{"compound": "monoclinic InAlTe3", "space_group": "Cc", "method": "r²SCAN", "density [g/cm3]": 4.94, "E_compound − E_competing phases [meV per atom]": 10, "atomisation energy per atom [eV atom⁻¹]": 3.06}
{"compound": "cubic LiTiPtIn", "space_group": "F-43m", "method": "r²SCAN", "density [g/cm3]": 9.56, "E_compound − E_competing phases [meV per atom]": -63, "atomisation energy per atom [eV atom⁻¹]": 4.34}
{"compound": "rhombohedral Ba2PbTiO6", "space_group": "R-3m", "method": "r²SCAN", "density [g/cm3]": 7.34, "E_compound − E_competing phases [meV per atom]": 20, "atomisation energy per atom [eV atom⁻¹]": 5.50}
{"compound": "triclinic BaCaAs2O7", "space_group": "P-1", "method": "r²SCAN", "density [g/cm3]": 4.41, "E_compound − E_competing phases [meV per atom]": -6, "atomisation energy per atom [eV atom⁻¹]": 4.99}